the surface reaction cyclo[C(C)CCCCHCH](a) → CC(C)CHCHCC(a) on the Ru(10-15) facet was studied in RPBE//rev-vdW-DF2, where its energy barrier for the surface reaction from the adsorbed initial state equals 0.70 eV.